Formula	System	Theory	Remark	Result
substrate-free (100) film of beta-Ga₂O₃ (C2/m) made up of 6 cationic layers	indexed on a 12.2 × 3.0 × 5.8 Å cell, 2×1 cell, with 2 × (O replaced by NH) on each face per 35 Å² cell	one-shot HSE06 on r2SCAN+rVV10 orbitals and geometries	not checked against measurements; sensitive to the arrangement of H; the k-mesh can miss a band edge	electron affinity from the bulk CBM, averaged over both surfaces 2.55 eV
an isolated pair of neutral Be and S atoms	lowest electronic state found, head-on collision, by centre-of-mass energy	scalar-relativistic PBE0	not checked against measurements	closest-approach distance at 1 eV 1.323 Å; closest-approach distance at 3 eV 1.264 Å; closest-approach distance at 10 eV 1.131 Å; closest-approach distance at 30 eV 0.923 Å; closest-approach distance at 100 eV 0.633 Å; closest-approach distance at 300 eV 0.4327 Å
indium zinc oxide (amorphous, 1 In per 2 Zn)	O atom (bonded to 2 In and 2 Zn at 1.92 to 2.16 Å), undefected host, quenched structure no. 1	DFT (r2SCAN)	such values missed their lab check; a learned potential made the glass	¹⁷O NMR quadrupolar coupling parameter C_Q 1.93 MHz; ηQ 0.59
gaseous SnCl2(thf)	name: dichloro(tetrahydrofuran)tin	ωB97M-V//ωB97X-D3(BJ)	not checked against measurements	vertical ionization energy 9.09 eV; adiabatic ionization energy 8.54 eV; adiabatic EA (anion relaxes to weakly associated fragments) 1.05 eV; vertical detachment energy of the anion (weakly bound fragments) 1.97 eV
bare Mo(110) slab	reaction [C4H9O3P]H* + Hf(NMe2)4 → [C4H9O3P]Hf(NMe2)3* + HNMe2 (Hf(NMe2)4 = tetrakis(dimethylamido)hafnium) at a full inhibitor layer of butylphosphonic acid (bound by BuPO3H2 → PC4H10O3* + ½ H2; 5.9 per nm²), less one molecule per cell,, 1.54 nm² slab cell, gas phase at 10 Pa	transition-state theory on r2SCAN+rVV10	not checked against measurements; a structure isn't fully relaxed; from a constrained structure, not a true saddle; the reference layer relaxed to a lower form; with estimated vibrations	Ea(from adsorbed state, 250 °C) in the Arrhenius rate law 3.99 eV; log10(A / s⁻¹) for the reaction from the adsorbed state at 250 °C 9.1; log10 of the rate constant from the adsorbed state in s⁻¹ at 250 °C -29.4; log10 of the probability of reaction per gas-surface collision at 250 °C -43.5
Cl substituting for Al at the Σ5 (310)[001] symmetric tilt grain boundary in CsCl-type NiAl	substituting for Al 1.0 Å from the boundary plane, one solute atom per 0.78 nm²	DFT (r2SCAN)	not checked against measurements; the solute relaxes over 1 Å off that site	impurity segregation energy with respect to a substitutional lattice site in bulk NiAl (negative if bound) -2.09 eV
low-density a-InGaZnO₄ (ρ = 5.53 g/cm³)	O atom (bonded to 1 In, 1 Ga and 1 Zn; 3.19 Å from the defect) at interstitial H (charge +1; as a hydroxyl; nearest metals Zn at 2.5 Å, In at 2.6 Å, In at 2.6 Å, In at 2.7 Å and Ga at 2.9 Å)	HSE06 on r2SCAN geometries	such values missed their lab check; a learned potential made the glass	¹⁷O NMR quadrupolar coupling parameter C_Q 5.69 MHz
native oxide of molybdenum, modeled as amorphous MoO₃ with 4.1 OH per nm²	reaction O-H* + SiMe3(NMe2) → O-SiMe3* + HNMe2 (SiMe3(NMe2) = (dimethylamino)trimethylsilane), cell footprint 1.46 nm²	rev-vdW-DF2//r2SCAN+rVV10	r2SCAN+rVV10 missed its lab check on barriers; from a constrained structure, not a true saddle; one patch of a glass that a learned potential made	transition-state level, with the zero of energy at the separated reactants -0.49 eV